splitting of the Si–Cl bond in Si(SiH₃)₃–Cl (a cluster mimicking Si after halogen-based etching) on reaction with NH₃ under aqueous conditions, 3 additional explicit water molecules, 1 M etchant, associative mechanism; r2SCAN-D4/SMD//B3LYP-D4 (remark: this method missed its lab check; no saddle was found, so a constrained structure stands in for it); ΔG‡(TS2) with respect to the separated reactants for Si–Cl bond scission at 25 °C: 51.0 kJ mol⁻¹
amorphous In-Ga oxide (In:Ga = 3:1), O atom (bonded to 3 In and 1 Ga; 2.89 Å from the defect) at an O vacancy holding one H (charge -1; as H on metal; the missing O was bonded to 3 In and 1 Ga; nearest metals In at 2.0 Å, Ga at 2.1 Å, In at 2.5 Å, In at 3.3 Å and In at 3.6 Å); r2SCAN (remark: such values missed their lab check; a learned potential made the glass; it may ionize in a larger cell; metals trap two of the electrons, and in HSE06 such forms are almost never as stable as charge +1; includes a lasting rearrangement of the glass; the sign means little, as η is near 1); C_Q (e²qQ/h) of ¹⁷O: 2.64 MHz; quadrupolar asymmetry parameter η_Q: 0.99